Calculated properties

| Compound | Method | Remark | Result |
|---|---|---|---|
| the reaction CCHCH(O)CC* → CCCHO* + CHC* on Ru(10-15) | harmonic transition-state theory on optB88-vdW//rev-vdW-DF2 | the same calculation in rev-vdW-DF2 missed its lab check on barriers | log10 of the rate constant of the forward reaction in s⁻¹ at 200 °C 4.8; log10 of the rate constant of the forward reaction in s⁻¹ at 300 °C 6.4; log10 of the rate constant of the forward reaction in s⁻¹ at 400 °C 7.6; log10 kb (s⁻¹ per site, unit coverages) at 300 °C -1.8 |
| CH₃N(CH₃)CH₂C(CH₃)O* -> CH₃N(CH₃)CH₂C(CH₂)O* + H* on δ-Ni₂Si(100) with Ni termination, in the b < a < c setting | harmonic transition-state theory on optB88-vdW//rev-vdW-DF2 | the same calculation in rev-vdW-DF2 missed its lab check on barriers | log10 of the rate constant of the forward reaction in s⁻¹ at 200 °C 7.6; log10 of the rate constant of the forward reaction in s⁻¹ at 300 °C 8.4; log10 of the rate constant of the forward reaction in s⁻¹ at 400 °C 8.9; log10 kb (s⁻¹ per site, unit coverages) at 300 °C 7.4; reactive sticking coefficient at 300 °C (log10) 0.0 |